Simulation summary

r2SCAN run on LiMnSe2 in P4/mmm, no. 123 finished: root-mean-square Fermi velocity = 5.68 10⁵ m/s, excess of the majority spin's squared plasma frequency over the minority's = 16.0 eV²
PBEsol run on δ-AuSn finished: resistivity at 300 K of a square wire 8 nm wide = 23.9 μΩ cm
r2SCAN, of the electrons alone, at long wavelengths run on Br2ClIZn in C2/c, no. 15 finished: birefringence = 0.681, refractive index = 1.982
HSE06 run on BaBiCs in P4/nmm, no. 129 finished: calculated least direct gap = 1.16 eV